At the r²SCAN+rVV10 level, an ultrathin sheet of Pt2Se8SnV (C2/m, No. 12) (N = 2 layers) shows an ionisation energy of 5.55 eV.
At the DFT (PBEsol) level, the Au2Ni4Sn7(100) surface (C2/m, No. 12) (film 13.2 angstroms in thickness) shows a surface energy σ of 0.99 J/m2.
According to DFT-LDA, the BCuTi(001) surface (Cmcm, No. 63) (film 4.5 angstroms in thickness) has a D(E) averaged from about 0.2 eV below to about 0.2 eV above EF of 0.651 states/eV per atom.
At the r²SCAN+SOC level, the HfP2Sr(11-20) surface (R3m, No. 160) (film 9.6 angstroms in thickness) (remark: doubtful: it includes the strain energy of another functional's geometry) shows a surface energy σ of 1.04 J/m2.
At the rev-vdW-DF2 level, a Sb_Se center (site 6 of 8) in a sheet of HfPt4S2Se8 (substituted fraction x = 1/16) (remark: doubtful: it includes the strain energy of another functional's geometry) shows a substitution energy E_sub of 0.57 eV.
At the HSE06 hybrid DFT level, the NiSn5Y3(10-10) surface (P-62m, No. 189) (film 6.6 angstroms in thickness) shows an electron work function of 3.19 eV.
At the rVV10 level, an ultrathin sheet of Pt2Se10SnV2 (Cm, No. 8) (N = 2 layers) shows an energy of cleavage of 0.49 J/m2.
At the HSE06+D3 level, an ultrathin sheet of ordered Sr0.5Ca0.5I2 (P2/m, No. 10) (N = 2 layers) shows an ionisation energy of 7.41 eV.
According to DFT-LDA, the PdPt2Ti2(100) surface (P4/mbm, No. 127) (film 7.3 angstroms in thickness) has an electron work function of 4.38 eV.
At the EAM (force field) level, Co4Pt5Ni4 (I4/m) shows an atomic volume of 12.3 A^3/atom.
At the HSE06 hybrid DFT level, the (100) surface of Fe3Pt (I4/mmm) (7.3 Å film) (remark: doubtful: it includes the strain energy of another functional's geometry) shows a surface energy σ of 1.89 J/m2.
At the r2SCAN meta-GGA level, Cr2NbW2 (Cm, No. 8) shows an average distance d_avg from Cr to the 8 nearest atoms of 2.651 Å and an average distance d_avg from Nb to the 8 nearest atoms of 2.681 Å.
At the r²SCAN+SOC level, an Al_B center in B2MnO6Ti (R-3, No. 148) (with 12.5% aluminum) shows a total magnetic moment per cell of 20 Bohr magnetons, a largest local magnetic moment (spin contribution) of 4.558 Bohr magnetons and a highest atom-resolved orbital moment mL in absolute value of 0.001 Bohr magnetons.
According to r²SCAN+D4, an As_S center (site 3 of 3) in a sheet of Cl2N2S3 (substituted fraction x = 1/15) (remark: doubtful) has an ionisation energy of 5.76 eV.
According to DFT-LDA, a V_Ru^{0} center (site 1 of 3) in Al6CoRu5 (P4/mmm, No. 123) (24 atoms/cell) has a D(E) averaged from about 0.4 eV below to about 0.4 eV above EF of 0.708 states/eV per atom.
According to HSE06 hybrid DFT, ordered Ga0.2Al0.8P0.4Sb0.6 (Imm2, No. 44) has a calculated band-gap energy of 1.29 eV.